Calculated properties

## HfZrMoZn (P4mm), (110) surface, 4.8 Å film
HSE06 results
density of states within about 0.2 eV of the Fermi level: 0.642 states/eV per atom

## RbBeF3 (P212121, orthorhombic), V_F[0] (site 1 of 3), supercell size: 40 atoms
r2SCAN+rVV10 results
net spin moment of the cell: 1 μB
largest spin moment on one atom: 0.051 μB